DFT results

Calculations on an ultrathin sheet of CdPSe3 (#148) (thickness 1 layer) with DFT-LDA yield a valence band maximum below the vacuum level of 5.83 eV.
Calculations on Hg4SeTeS2 (#25) with Stillinger-Weber (force field) yield a Voigt–Reuss–Hill shear modulus of 18.97 GPa, an isotropic Young's modulus in the Voigt–Reuss–Hill (VRH) scheme of 51.11 GPa, a highest Gamma-point phonon wavenumber of the calculated cell of 335.1 1/cm, a ΔH_mix relative to Hg4SeTe3 (Pmm2) and Hg4SeS3 (Pmm2) of 11.57 meV/atom, a ν (Hill average) of 0.347 and a polycrystalline P-wave velocity of 3.177 km/s.